Calculated properties

r²SCAN run on Hf3Cu4Si4 (Immm), (011) surface finished: surface formation energy = 1.76 J/m^2
r²SCAN run on Ba3SrTa2O9(01-11) surface (P-3m1) (remark: perhaps lowered by a distortion) finished: surface formation energy = 0.91 J/m^2
r²SCAN run on MnPtBe2(111) surface (Fm-3m) finished: surface formation energy = 1.91 J/m^2
r²SCAN run on Sm2C2Te(10-1) surface (C2/m) finished: surface formation energy = 0.61 J/m^2
r²SCAN run on NbCoRu(213) surface (I4mm) finished: surface formation energy = 2.65 J/m^2
r2SCAN+rVV10 run on ZrNbN2(001) surface (P4/mmm) finished: surface formation energy = 1.80 J/m^2
r²SCAN run on Sc2MgIr3 (Cmmm), (010) surface finished: surface formation energy = 2.03 J/m^2
r2SCAN+rVV10 run on Cs2HgTe(331) surface (Fm-3m) (remark: perhaps lowered by a distortion) finished: surface formation energy = 0.27 J/m^2